Computed values

Task: estimate the DD-PBE0 on HSE06 geometries result for P on Al's site in wurtzite AlN [P63mc] (charge +1, spin 1/2, about Cs symmetry, nucleus: Al with 4 N at 1.87 to 1.98 Å, 2.86 Å from the atom with the most spin, mean of 2 alike) (remark: this charge is never the stable one; the isotropic part lacks core polarization).
Answer: a_iso(²⁷Al) -8.72 MHz and axial hyperfine coupling constant b of ²⁷Al with A∥ = a + 2b 2.79 MHz

Q: What does HSE06 hybrid DFT give for Cl on O's site next to a vacancy of Al in α-Al2O3 [R-3c] (charge -1, spin 1/2, about C1 symmetry, nucleus: Al with 6 O at 1.85 to 1.97 Å, 3.01 Å from the atom with the most spin) (remark: the isotropic part lacks core polarization)?
A: The a_iso(²⁷Al) is -2.57 MHz and the axial hyperfine coupling constant b of ²⁷Al with A∥ = a + 2b is 0.67 MHz.